Calculated properties

With DFT-HSE06, we obtain for PtCuF$_6$ (Cc) a computed least direct gap of 3.63 eV and a computed band gap with spin-orbit coupling of 3.60 eV.

With r2SCAN+rVV10, we obtain for BiAuBa$_2$ (Fm$\bar{3}$m) a computed least direct gap of 1.06 eV and a computed band gap with spin-orbit coupling of 0.51 eV.

With DFT-HSE06, we obtain for C$_{20}$H$_{26}$CoF$_8$N$_4$O$_{10}$ (P$\bar{1}$) a computed least direct gap of 4.81 eV.

Calculations on C$_{22}$H$_{18}$O$_8$Zn (C2) with r2SCAN+rVV10 yield a computed least direct gap of 2.45 eV.

With DFT-HSE06, we obtain for KB3N2H12 (Cmcm) a computed least direct gap of 6.72 eV and a computed band gap with spin-orbit coupling of 6.72 eV.

Calculations on Ba(OH)Cl·4H$_2$O (P$\bar{1}$) with DFT-HSE06 yield a computed least direct gap of 6.44 eV and a computed band gap with spin-orbit coupling of 6.41 eV.

Calculations on Y$_2$LaLi$_3$Te$_6$ (C2/m) with DFT-HSE06 yield a computed least direct gap of 2.20 eV, a computed band gap with spin-orbit coupling of 1.31 eV and a computed least direct gap with spin-orbit coupling of 2.08 eV.

Calculations on WNaKF$_6$ (P$\bar{3}$1c) with DFT-HSE06 yield a computed least direct gap of 2.08 eV.

Calculations on ordered K$_{1.5}$Na$_{0.5}$PaSe$_3$ (C2/m) with DFT-HSE06 yield a computed least direct gap of 2.12 eV.

Calculations on RbMnHP3O10 (C2/c) with DFT-HSE06 yield a computed least direct gap of 2.63 eV.

Calculations on NaAgC$_5$O$_5$·2H$_2$O (Pbcm) with r2SCAN+rVV10 yield a computed least direct gap of 1.70 eV.

With r2SCAN+rVV10, we obtain for K2LiSnCl5 (Cmc21) a computed least direct gap of 2.95 eV and a computed band gap with spin-orbit coupling of 2.89 eV.